DFT results

- WInO4 in P21/c: r2SCAN lattice constant a 5.715 Å, lattice constant b 4.755 Å, lattice constant c 5.701 Å
- Sr2Mg5In3 in P-4m2, neutral In-on-Mg antisite (site 4 of 4), 30-atom cell, from the pure elements: SG4 (remark: doubtful: it includes the strain energy of another functional's geometry) formation energy -0.68 eV
- cubic LaPdSi in #198, Y_La defect, 1/8 substitution: PBEsol density of states within about 0.4 eV of the Fermi level 0.541 states/eV per atom
- rhombohedral Y₂SiSe (112̄0) in #166, 8.1 Å thick: SevenNet-0 (machine-learned potential) surface energy 1.09 J/m2
- TeO3 in R-3c, (10-10) surface, 7.2 Å film: r2SCAN electron affinity 7.25 eV
- orthorhombic LaYCo₂ (010) in #38, 8.0 Å thick: PBEsol surface energy 1.28 J/m2
- rhombohedral GaAl₃PSb₃ in #160: HSE06 (remark: doubtful) calculated band gap 0.20 eV
- tetragonal Hf₂FeCu in #123: PET-OMat-S (machine-learned potential) bulk modulus 135 GPa
- orthorhombic ZrSb (010) in #63, 10.4 Å thick: mTASK work function 4.13 eV
- orthorhombic Hf₆Fe₅Ni in #71: SevenNet-0 (machine-learned potential) (remark: doubtful: it relaxed to a cell whose proportions differ from the given one's by over 8%) formation energy -0.41 eV/atom
- Na4In4As3P in P1: HSE06 density 4.194 g/cm³, mean distance to the nearest neighbour 2.765 Å, lattice constant a 5.597 Å, lattice constant b 8.165 Å, lattice constant c 8.499 Å, mean distance from P to its 7 nearest neighbours 2.878 Å
- Ba₃Ga₂, (110) thin film, t ≈ 12 Å, outermost Ba atoms replaced with Sr: r2SCAN density of states within about 0.2 eV of the Fermi level 0.766 states/eV per atom